Simulation summary

| compound | symmetry | system | method | remark | result |
|---|---|---|---|---|---|
| SiO2(101) (α-cristobalite, 4.9 single silanols/nm²) | - | reaction O-Si(NMe2)3* + NH3 → O-Si(NH2)(NMe2)2* + HNMe2 (co-reactant's ligand exchange; following O-H* + Si(NMe2)4 → O-Si(NMe2)3* + HNMe2; the grafted Si is bonded to one O of the surface), in-plane supercell area of 1.63 nm² | r2SCAN+rVV10 | - | length of the new silicon–nitrogen bond in the reaction product 1.73 Å; length of the new hydrogen–oxygen bond in the reaction product 0.99 Å |
| SiC | P63mc | recoiling Si atom, 4H polytype, on one of the polytype's inequivalent sites, bonded to 4 C, 192-atom cell at 0 K, kicked along [1 -0.61 -0.39 0.7], 33° from pointing at a bonded neighbour, on a line that passes 0.7 Å from the Si atom 3.0 Å ahead, one trajectory after a recoil of 81 eV | PBEsol on r2SCAN geometries | not checked against measurements | stored energy E_stored of the displacement damage after structural relaxation 5.82 eV |
| (110)-oriented silicon with hydrogen surface termination outside the reaction site | - | band of the bend of SiH bonded to two Cl and Ge (the higher in wavenumber of 2 such; one mode per cell) at the reacting site after the step SiHCl3(g) → SiHCl2* + Cl* (at two bonded surface atoms (bare Ge and bare Ge)), in-plane cell area of 1.3 nm² | rev-vdW-DF2 | the product may have lower forms | harmonic frequency ω 763 cm⁻¹ |
| H–I bond scission in adsorbed HI to give adatoms on oxygen-precovered Ru(0001) (11.8 O atoms/nm²) | - | in-plane cell area 1.02 nm² | harmonic transition-state theory on RPBE//rev-vdW-DF2 | the saddle is mainly another motion than the bond's breaking | common logarithm of the rate constant of the back reaction in s⁻¹ per site, at 300 °C and unit coverages 6.9 |
| second reaction intermediate (IM2) in the aqueous-phase Ga–P scission of the GaP model cluster Ga(OH)2(H2O)-PH2 by H3PO4 | - | no further explicit waters, etchant at 1 mol/L, a path on which the metal first binds the new group; at this point: with the bond whole and a new group other than water on the metal | B3LYP-D4/C-PCM | - | Ga–P distance to the leaving group 2.391 Å |
| zinc-blende GaAs | F-43m | nitrogen–gallium defect pair (N_As–Ga_As), charge +1, spin 1/2, about C1 symmetry, nucleus: As with 4 Ga at 2.44 to 2.47 Å, 4.16 Å from the atom with the most spin | PBEsol on HSE06 geometries | - | CQ(⁷⁵As) 9.24 MHz; integrated spin magnetization in the atom's Voronoi volume 0.045 electrons |
| Si2N2O in the amorphous state | - | reaction Si-O + H2S → Si-SH + H-O of one molecule with one Si-O bond, for one 1.63 Å Si–O bond selected for low transition-state energy, attacked Si coordinated by 3 O and 1 N, leaving O by 2 Si, Si–O–Si angle 122° | PBE0-D3(BJ) on r2SCAN+rVV10 geometries | a learned potential made the glass | calculated Eg(Γ) before the molecule arrives 5.91 eV; calculated HOMO–LUMO gap of the reactant-complex cell at Γ 5.69 eV |
| ordered AlSb0.5As0.5 | P-4m2 | arsenic-site boron (B_As), atomically ordered alloy, each species in equilibrium with its pure elemental phase | rev-vdW-DF2 with HSE06 band edges | not checked against measurements | defect formation energy at mid-gap 2.76 eV; ground-state defect charge for EF − EV = Eg/2 -2 e |